{"compound": "YNiB4", "space_group": "Cmmm", "method": "DFT (r2SCAN)", "R at λ = 450 nm [%]": 41, "R at λ = 550 nm [%]": 39, "R at λ = 633 nm [%]": 40, "R at λ = 650 nm [%]": 40}
{"compound": "AgYZn4", "space_group": "No. 216", "method": "DFT (r2SCAN)", "R at λ = 450 nm [%]": 58, "R at λ = 550 nm [%]": 69, "R at λ = 633 nm [%]": 68, "R at λ = 650 nm [%]": 69}